Computed values

| Crystal | Space group | System | Functional | Remark | Result |
|---|---|---|---|---|---|
| a-InGaZnO4 at a low density of 4.75 g/cm³ | - | Zn atom (bonded to 4 O at 1.90 to 1.98 Å), defect-free, melt-quenched sample 4 | LAK on r2SCAN geometries | such values missed their lab check; a learned potential made the glass | ⁶⁷Zn C_Q -5.8 MHz |
| gas-phase reaction AsMeCl2 → AsCl2 + Me | - | - | a collision-limit estimate on PBE0-D3(BJ) | not checked against measurements | upper bound on log10(k∞/s⁻¹) at 200 °C -10.3; upper bound on log10(k∞/s⁻¹) at 300 °C -5.3; upper bound on log10(k∞/s⁻¹) at 400 °C -1.9 |
| amorphous HfO2 surface bearing 6.7 OH groups per nm² | - | reaction O-H* + RuO4 → O-RuO3(OH)*, 10 Pa gas pressure, 1.19 nm² cell | transition-state theory on optB88-vdW//r2SCAN+rVV10 | r2SCAN+rVV10 missed its lab check on sticking probabilities; a structure isn't fully relaxed; one patch of a glass that a learned potential made; the product can fall back, so it assumes a further step that takes 1 s | log10 of net reaction events per site per second at 150 °C, disregarding competing reactions -15.4; log10 of net reaction events per site per second at 250 °C, disregarding competing reactions -15.1; log10 of net reaction events per site per second at 350 °C, disregarding competing reactions -14.9; log10 of net reaction events per site per second at 450 °C, disregarding competing reactions -14.7 |
| clean (0001) surface of cobalt | - | C atom (in C5MoO5; bonded to O and Mo; one of 2 alike) of reacted Mo(CO)6 (split into C5MoO5 (on Co) and CO (on Co)), adsorption density 1.19 nm⁻² | r2SCAN on r2SCAN+rVV10 geometries | other products may be lower | ground-state q_Bader(C) 0.94 e; Bader charge of C with the core hole (hole charge included) 0.30 e; local spin moment ms(C) in the ground state 0.00 Bohr magnetons; site-resolved C spin moment after core-hole creation -0.15 Bohr magnetons; number of electrons gained by the adsorbate on core-hole formation from Bader analysis, which overestimates the charge transfer 0.92 |
| 2H-WSe2 | P63/mmc | B on W's site, with the pure elements as reservoirs | rev-vdW-DF2 with HSE06 band edges | not checked against measurements | defect formation energy E^f for a mid-gap Fermi level 4.63 eV; defect charge state q (EF at midgap) -1 e |
| P21/c HfO2 with 6.25% of the cations replaced by Y, charge-balanced by O vacancies at 1.56% site concentration | - | epitaxial constraint: polar phase (001), biaxial strain -2%, orientation of lowest energy for this phase, 1 SQS, Hf30Y2O63 | DFT (r2SCAN) | not checked against measurements | smallest pseudocubic lattice constant 4.945 angstrom; intermediate pseudo-cubic cell parameter 5.156 angstrom; longest cell edge in the pseudocubic setting 5.378 angstrom |
| c-Si | - | vanadium interstitial defect, charge +1, spin 2, about D2d symmetry, nucleus: Si with 4 Si at 2.35 to 2.41 Å and 1 V at 2.74 Å, 2.74 Å from the atom with the most spin, mean of 4 alike | hybrid DFT (HSE06) | the ground state is unsure | net unpaired spin inside the atomic Voronoi polyhedron 0.076 electrons; s-projected spin magnetization within the atom's PAW sphere -0.002 electrons; p contribution to the site's PAW-sphere spin magnetisation 0.013 electrons; d-orbital spin population in the atom's PAW sphere 0.005 electrons |
| splitting of chemisorbed CH3 into adsorbed CH2 and a hydrogen adatom on Al-terminated Al3Ti(110) | - | - | optB88-vdW//rev-vdW-DF2 | the same calculation in rev-vdW-DF2 missed its lab check | Ea from the adsorbed reactant 1.08 eV |
| gaseous RuHF4 | - | - | ωB97X-D3(BJ) | - | total dipole moment 0.58 D |
| tetragonal MoSi2 | I4/mmm, tetragonal | germanium interstitial defect | PBEsol on r2SCAN geometries | not checked against measurements; may not be converged with the cell's size; a lower, disordered structure isn't counted; it pushes an atom of Si off its site | E_sol(Ge) vs. bulk Ge 5.86 eV |
| quartz (SiO2) | P3_221, trigonal | nitrogen substitutional on oxygen, charge 0, spin 1/2, about C1 symmetry, nucleus: O with 2 Si at 1.61 Å, 2.69 Å from the atom with the most spin, the higher in isotropic coupling's size of 2 such | PBEsol on HSE06 geometries | - | ¹⁷O isotropic hyperfine coupling constant -0.99 MHz; anisotropic ¹⁷O hyperfine coupling constant b (A∥ = a + 2b) -8.43 MHz; ¹⁷O nuclear quadrupole coupling e²Qq/h -4.89 MHz; net unpaired spin inside the atomic Voronoi polyhedron 0.049 electrons |
| O-vacancy defect near the interface of an amorphous HfO2 film on amorphous InGaZnO4 | - | a-HfO2 side of interface 1, d = 1.1 Å | HISS | one site in one model; shallow levels aren't counted; a nearby site is lower; a lower state of another sort isn't counted; a lower structure may be missing | stable charge state q for any EF in the a-InGaZnO4 gap 2 e |
| 4H-SiC | P6_3mc, hexagonal | copper substitutional on silicon, 4H polytype, Si(h) site, q = 0, S = 3/2, ~C_3v | hybrid DFT (HSE06) | - | integrated spin density summed over all C sites 2.15 electrons; integrated spin density summed over all Cu sites 0.68 electrons; integrated spin density summed over all Si sites 0.17 electrons |
| orthorhombic Al2Ti | Cmmm, orthorhombic | stoichiometric composition, lattice parameter a smaller than b | RPBE + transition-state theory with r2SCAN vibrations | the same calculation in r2SCAN missed its lab check on diffusion in compounds; a lower path may exist | Arrhenius activation energy of the b-axis mass-transport diffusion coefficient of complete formula units (not a tracer coefficient) at 300 °C 3.46 eV; lg(D∥b/(cm²/s)) for net, non-tracer transport of complete formula units, T = 100 °C -46.7; lg(D∥b/(cm²/s)) for net, non-tracer transport of complete formula units, T = 300 °C -30.4; lg(D∥b/(cm²/s)) for net, non-tracer transport of complete formula units, T = 400 °C -25.9 |
| O-deficient orthorhombic Pca2_1 HfO2 with uncompensated vacancies on 1.56% of the O sites | - | Hf32O63 cell at its equilibrium lattice parameters | r2SCAN+rVV10 | not checked against measurements | lattice constant a 5.230 angstrom; cell length b 5.017 angstrom; cell length c 5.035 angstrom |
| gaseous MeOH⁺ | - | doublet, cation of: methanol | ωB97X-D3(BJ) | - | Hirshfeld charge of the CH3 group 0.59 e; Hirshfeld charge of the OH group 0.41 e; Hirshfeld ρs(CH3 group) 0.39; Hirshfeld ρs(OH group) 0.61 |
| Sb on Mo's site in free-standing monolayer 2H-MoS2 | - | - | rev-vdW-DF2 | a lower bound, as the guest's own compounds aren't counted; not checked against measurements | E_f(q = 0), Mo-rich, μ_Sb = μ(solid Sb) 5.68 eV; E_f(q = 0), S-rich, μ_Sb = μ(solid Sb) 3.01 eV |
| a free-standing (101) film of 2 cation layers cut from tetragonal (P42/nmc) ZrO2 | - | indexed on a 3.6 × 3.6 × 5.2 Å cell, with 4 H2O taken up on each face per 45 Å² cell | HSE06 on r2SCAN+rVV10 geometries | the same calculation in r2SCAN+rVV10 missed its lab check | surface energy per unit area (mean of both faces, relative to the crystal and free H2O at 0 K) -0.21 J/m^2; adsorption energy per H2O relative to the bare film (negative if favorable) -0.936 eV |
| thermal ALD of RuSi on Ru/Si-terminated CsCl-type RuSi(110) from Ru(chd)(CO)3, then SiH4 | - | doses: 10 Pa for 2 s then 100 Pa for 10 s, with 5 s purges, chd: 1,3-cyclohexadiene | a mean-field microkinetic model on rev-vdW-DF2 (worse than guessing on published processes) | this model missed its lab check; growth from the precursor alone may be false; the model has no sink for the precursor's carbon, so any that stays limits growth; unlimited, CVD-like growth from an endless supply of gas, off the film's composition, with solid SiC favoured | net Ru GPC at 400 °C 0.74 atoms/nm²; net Si GPC at 400 °C 1.1 atoms/nm² |
| hydrolysis of the Si–H bond of SiF3-H in water | - | pure water, 3 explicit water molecules added, via the associative pathway | ωB97M-V/SMD//B3LYP-D4 | this method missed its lab check; the change with temperature is unreliable | ΔG‡ at 80 °C (maximum rise in G from the reactants or any prior minimum) 72.7 kJ/mol; base-10 logarithm of the per-bond Eyring rate (s⁻¹) in neat water at 80 °C 2.1; ΔG‡ at 160 °C (maximum rise in G from the reactants or any prior minimum) 85.1 kJ/mol; base-10 logarithm of the per-bond Eyring rate (s⁻¹) in neat water at 160 °C 2.7 |
| Ru(CH2C(CH)CH2) on the Ru(10-15) surface | - | - | optB88-vdW//rev-vdW-DF2 | the same calculation in rev-vdW-DF2 missed its lab check | formation energy E_f with respect to solid ruthenium and gaseous CH4 and H2 2.86 eV |
| Sn(NMe2)4 adsorbed on bare Mo(110) | - | undissociated, 0.89 molecules/nm² | vdW-DF2 | the same calculation in r2SCAN+rVV10 missed its lab check; at best metastable, as a reacted form is lower in r2SCAN+rVV10 | energy of adsorption, negative when adsorption is favorable -2.12 eV |
| a-Al2O3 surface, OH coverage 7.2 nm⁻² | - | etch step *Al + *OH + HCl(g) → *Al-Cl + H2O(g) (HCl turning OH into H2O), 1.11 nm² surface cell | rev-vdW-DF2//r2SCAN+rVV10 | not checked against measurements; one patch of a glass that a learned potential made; the surface is metastable, as it has a lower form | ΔE_rxn (separated reactants → separated products) -0.41 eV; final-state energy before desorption, relative to the separated reactants -0.69 eV; energy change on desorption of the gaseous product 0.28 eV |
| regular As-As bond near the Al2O3/As-terminated In0.5Ga0.5As(001) interface | - | 1.2 Å into the In0.5Ga0.5As from interface 1, the upper As-terminated (001) face of In0.5Ga0.5As against Al2O3, total charge 0, reaction: among the atoms of As-As + H2, a step that breaks As-As and H-H and forms As-H and As-H | DFT (r2SCAN) | one path at one site in one model; not checked against measurements | IS energy referenced to the separated reactants, neutral site and gas-phase H2 0.20 eV; ΔEFS vs. neutral site + H2(g) 0.53 eV |